Computed values

ScPtGa (P-6m2) was studied in HSE06, where its elastic stiffness coefficient c13 equals 79.39 GPa, its elastic stiffness coefficient c33 equals 101.0 GPa, its elastic stiffness coefficient c44 equals 41.81 GPa, its ν_VRH equals 0.333, its isotropic aggregate VP equals 4.223 km/s and its polycrystalline transverse sound velocity equals 2.112 km/s.
Within PBEsol, Ga3Al4P3As4 (R3m) is found to have an elastic stiffness coefficient c13 of 39.10 GPa, an elastic stiffness coefficient c33 of 153.4 GPa, an elastic stiffness coefficient c44 of 38.49 GPa, a ν_VRH of 0.260, a Vickers hardness (empirical model) of 6.648 GPa and an isotropic aggregate VP of 5.916 km/s.
MgCd4SSe4 (Imm2) was studied in PBEsol (remark: doubtful), where its ε∞ (isotropic average) equals 6.905 and its n_avg (long-wavelength limit, mean over directions) equals 2.628.
Within rev-vdW-DF2, palladium monosilicide (PdSi) (Pm-3m) (remark: without LO-TO splitting) is found to have an ω_max(Γ) of 140 1/cm.
cobalt monophosphide (CoP) (I41md) was studied in r2SCAN (remark: without LO-TO splitting), where its ω_max(Γ) equals 378 1/cm.
Within HSE06, LiRhF4 (Cmmm) is found to have an atomic volume of 11.5 A^3/atom.
Rh4Sn7Pb (P-43m) was studied in PBEsol, where its Voigt–Reuss–Hill shear modulus equals 34.48 GPa, its Hill Young's modulus EH equals 93.75 GPa, its highest Gamma-point phonon wavenumber of the calculated cell equals 185.5 1/cm, its energy of mixing ΔE_mix (reference states: RhSn2 and RhPb2, both in space group Fm-3m) equals 6.024 meV per atom, its ν_VRH equals 0.359 and its isotropic aggregate VP equals 4.091 km/s.
NbCo2Ti (Fm-3m) was studied in HSE06, where its bulk modulus B0 equals 167 GPa.
Within PET-MAD-S 1.6 (machine-learned potential), Al2Ga2N2AsSb (Pmm2) (remark: doubtful: the cell and its end members may not have kept one structure) is found to have an energy of mixing ΔE_mix (reference states: Al4N2AsSb and Ga4N2AsSb, both in space group Pmm2) of -44.87 meV per atom.
In4SeS3 (Cm) was studied in PBEsol+D3(BJ), where its calculated energy gap equals 0.66 eV.
Within r2SCAN, Bi3SbO8 (P-1) is found to have an average electron effective mass of 0.94 m_e.
Within PBEsol, RbBrF2 (R-3m) (-0.75% biaxial strain in the (0001) plane) is found to have a calculated energy gap of 2.82 eV.